Computed values

InSe, 2D sheet, ΔL/L_0 = +1.6% along the in-plane direction orthogonal to a shortest lattice vector, other dimensions clamped by PBE+D3(BJ) -> calculated band gap 1.22 eV
ScGe2SbTe5 (space group P3m1) by r²SCAN -> calculated band gap 0.36 eV
ferroelectric LiNbO3 (space group R3c), +1% uniaxial strain along [1-100] by GLLB-SC -> calculated band gap 5.97 eV; vs experimental value: unstrained LiNbO3 (R3c): band gap 4.0 eV (approximate)
wurtzite ZnS, (0001) in-plane biaxial strain of -1% by PBEsol+D3(BJ) -> calculated band gap 2.27 eV; vs experimental value: unstrained ZnS (2H, P63mc): band gap 3.91 eV (2 K, gap at Gamma)
Lu2GaScO6 (space group P-6m2), +3% uniaxial strain along [1-100] by LDA -> calculated band gap 2.83 eV
chalcopyrite CuAlTe2 by PBE+D3(BJ) -> calculated band gap 1.25 eV; vs experimental value: band gap 2.06 eV (chalcopyrite, 300 K)
ScZnSi (space group P-6m2), lattice parameters set to ScAuSi values by PBEsol -> calculated band gap 0.00 eV
Ge3SSeTe (space group Cm), under +6.75% shear between [010] and [001] by PBE0@PBE -> calculated band gap 0.98 eV